First-principles data

1. LaGaN [P4/nmm], (210) surface: LDA (remark: perhaps lowered by a distortion) surface energy 0.9 J m-2
2. LiLaPd$_6$B (110) [F$\bar{4}$3m]: r²SCAN surface energy 1.4 J m-2
3. Cs2ThCl4F2 [C2/m], (20-1) surface: r²SCAN+rVV10 surface energy 0.2 J m-2
4. Th$_7$ZrN$_8$H$_8$ (331) [F$\bar{4}$3m]: r²SCAN surface energy 1.2 J m-2